Calculated properties

tripotassium phosphide(0001) surface (P6₃/mmc, No. 194), film thickness 20.3 Å by GGA-PBE → mean nearest-neighbor separation 3.339 Å, film thickness (nucleus to nucleus) 18.72 Å, shortest interatomic distance 3.300 Å
gamma-cuprous chloride(110) surface, film thickness 11.5 Å by GGA-PBE (remark: doubtful: the cells may differ in a second way, such as a distortion that only some of them made, so their differences needn't come from the stated change) → mean nearest-neighbor separation 2.257 Å, film thickness (nucleus to nucleus) 11.02 Å, shortest interatomic distance 2.231 Å
wurtzite cadmium(II) selenide(101̄0) surface (P6₃mc, No. 186), film thickness 7.4 Å by PET-OMAD-S (machine-learned potential) → specific surface energy 0.29 J m⁻²
Ba₂PbAs₂(100) surface (Cmc2₁, No. 36), film thickness 8.9 Å by PBEsol+D3 → electron affinity χ 2.28 eV
MoSeTe (P6₃mc, No. 186), isolated sheet, 3-layer by rev-vdW-DF2 (remark: doubtful) → electron affinity χ 5.51 eV
platinum digermanide(010) surface (Pnnm, No. 58), film thickness 15.5 Å by GGA-PBE → specific surface energy 1.08 J m⁻²
thortveitite-type indium digermanate(110) surface (C2/m, No. 12), film thickness 15.7 Å by GGA-PBEsol → electron affinity χ 5.75 eV
Ta₃GeSi₅ (C2, No. 5), neutral Ta-site vacancy (10-fold site), 27-atom host supercell by GGA-PBE → DOS near EF (about ±0.4 eV) 0.304 states/eV per atom
AuIn₂(100) surface (P4/nmm, No. 129), film thickness 3.5 Å by GGA-PBEsol (remark: doubtful: it includes the strain energy of another functional's geometry) → specific surface energy 0.72 J m⁻²
AlTaO4 (C2/c), (010) surface, 15.0 Å film by HSE06@PBE → calculated band-gap energy 5.04 eV
BaPtSb (P6̄m2, No. 187) by GGA-PBEsol → DOS near EF (about ±0.2 eV) 0.660 states/eV per atom
Ge₇Si₃ (Cm, No. 8), P incorporated on the Si sublattice (next to 3 Ge and 1 Si), 1 out of 9 by GGA-PBEsol → substitution energy 0.49 eV
rutile VO2 (P42/mnm), (100) surface, 4.5 Å film by r²SCAN+rVV10 (remark: doubtful: it includes the strain energy of another functional's geometry) → specific surface energy 1.12 J m⁻²
rhombohedral elemental bismuth(0001) surface (R3̄m, No. 166), film thickness 11.5 Å by GGA-PBE (remark: doubtful: the k-mesh, or the interpolation on it, may be too coarse) → DOS near EF (about ±0.2 eV) 0.093 states/eV per atom
InGaSe2 (Cm), sheet, 1 layer by MACE-MPA-0+D3(BJ) (machine-learned potential) → cleavage energy Ecl 0.29 J m⁻²
TiTaAl₆(010) surface (C2/m, No. 12), film thickness 9.5 Å by GGA-PBEsol → DOS near EF (about ±0.2 eV) 0.586 states/eV per atom
Ga₄Al₂AsN₃P₂ (C2, No. 5) by GGA-PBE → volume per atom 15.8 Å³/atom
hafnium titanate (P2/c, No. 13) by PBE+U → volume per atom 13.2 Å³/atom
ZrGeSi2N4O2 (P1) by SevenNet-0 (machine-learned potential) → bulk elastic modulus 95 GPa
Hf₃Ti₅Si₈ (Pm, No. 6) by GGA-PBEsol → a-axis lattice constant 8.305 Å, cell length b 3.672 Å, lattice parameter c 8.340 Å, interaxial angle β in the conventional cell 105.0 °
Co₄SiGe₃ (Im3̄m, No. 229) by GGA-PBEsol → volume per atom 11.6 Å³/atom
CaHfSi₂(010) surface (Amm2, No. 38), film thickness 4.0 Å by GGA-PBEsol → DOS at EF 0.886 states/eV per atom
Cd2ZnS3 (P3m1), P substituting for S (site 6 of 6), 5.56% P by DFT-LDA (remark: doubtful: the moment doesn't fit the electron count, so bands are partly filled on this k-mesh) → total spin magnetic moment of the cell 0.552 μ_B, maximum site-projected spin moment 0.272 μ_B
GeHf₂SnO₈ (P4̄m2, No. 115) by revTPSS (remark: doubtful: it includes the strain energy of another functional's geometry) → mixing energy relative to GeHf₃O₈ and GeSn₃O₈ in the P4̄m2 structure -38.65 meV per atom
In₂Ga₂PSbAs₂ (C2, No. 5) by PET-MAD-S 1.6+D3(BJ) (machine-learned potential) → bulk elastic modulus 59 GPa
Li2AuAlAs2 (R3m), (11-20) surface, 4.3 Å film by GGA-PBEsol → specific surface energy 0.39 J m⁻²
BiSb₃Se₂Te₄ (Cm, No. 8), isolated sheet, number of layers: 1 by PBE+D4 (remark: doubtful: it includes the strain energy of another functional's geometry) → enthalpy of formation -0.14 eV atom⁻¹
Al₄In₂P₃As₃ (Cm, No. 8) by r²SCAN → volume per atom 23.3 Å³/atom
hcp osmium, with +1.5% equibiaxial strain applied parallel to (0001) by GGA-PBEsol → a-axis lattice constant 2.771 Å, lattice parameter c 4.277 Å [experiment: unstrained Os (hcp (A3), P63/mmc): a = 2.72, c = 4.314 Å]
FeCoB (Fmmm), (110) surface, 5.3 Å film by GGA-PBE → vacuum work function 4.18 eV
TaMoSe₄, isolated sheet by RPBE (remark: doubtful) → DOS near EF (about ±0.4 eV) 0.508 states/eV per atom
ZrTiN2 (P4/mmm), P substituting for N (next to 2 Ti and 4 Zr), 1 in 16 by GGA-PBE → a-axis lattice constant 3.197 Å, lattice parameter c 4.465 Å, mean dopant–neighbour distance over the 6 closest atoms 2.379 Å, volumetric strain based on volume per atom 3.728 %